First-principles data

MgH₄O₂Br₂ (C2/m)
functional: PBEsol
static permittivity: 5.3